According to r2SCAN, a Sr-for-Zr substitution adjacent to an O vacancy defect in m-zirconia (charge 0, on the O site with 3 Zr at 2.05 to 2.16 Å) (remark: such values missed their lab check) has an oxygen 1s initial-state chemical shift in binding energy, referenced to the perfect lattice, for the atom with the 2nd highest value among 3 distinct kinds lying 3.0 Å from the centre of the defect of 0.27 eV, an initial-state O 1s BE shift vs. pristine bulk (one atom at 3.0 Å from the defect center, highest-valued of 3 distinct environments there) of 0.55 eV, an initial-state O 1s core-level binding energy shift relative to the pristine crystal, averaged over 2 atoms at 3.3 Å from the defect center (lower value of 2 inequivalent site types at that distance) of -0.47 eV, an initial-state O 1s core-level binding energy shift relative to the pristine crystal for an atom 3.3 Å from the defect center (higher value of 2 inequivalent site types at that distance) of 0.07 eV, an O 1s XPS binding energy shift from the pristine host (initial-state approximation, one atom 4.0 Å away from the defect center) of 0.08 eV and an O 1s XPS binding energy shift from the pristine host (initial-state approximation, one atom 5.0 Å away from the defect center) of 0.52 eV.
According to r2SCAN, a La-for-Hf substitution adjacent to a Ta-for-Hf substitution in HZO (HfZrO4) [Pc] (polar orthorhombic phase, Hf and Zr in alternate (001) planes, charge 0) (remark: such values missed their lab check) has an initial-state O 1s BE shift vs. the perfect crystal (avg. of 2 atoms, 3.1 Å from defect center) of -0.23 eV, an O 1s XPS binding energy shift from the pristine host (initial-state approximation, one atom 3.2 Å away from the defect center) of 0.20 eV, an O 1s binding energy shift from the defect-free crystal in the initial-state approximation, for one atom 3.7 Å from the defect centre (lower value of 2 site types at this distance) of 0.12 eV, an initial-state O 1s core-level binding energy shift relative to the pristine crystal for an atom 3.7 Å from the defect center (higher value of 2 inequivalent site types at that distance) of 0.46 eV, an O 1s XPS binding energy shift from the pristine host (initial-state approximation, one atom 3.9 Å away from the defect center) of 0.19 eV and an O 1s XPS binding energy shift from the pristine host (initial-state approximation, one atom 4.0 Å away from the defect center) of -0.21 eV.